With r2SCAN, we obtain for Al transport along the Σ5 (001) twist grain boundary in fcc Cu (remark: this method missed its lab check; may depend on the cell's width) an Al_Cu–V_Cu pair migration barrier along [-130] of 0.35 eV, a barrier to aluminum migration by an interstitial or interstitialcy mechanism along [310] of 0.52 eV and a barrier to aluminum migration by an interstitial or interstitialcy mechanism along [-130] of 0.52 eV.